1. YCo4Si2 (P42/mnm): r2SCAN meta-GGA magnetization 0.69 T, spin polarization of the density of states at the Fermi level -31 %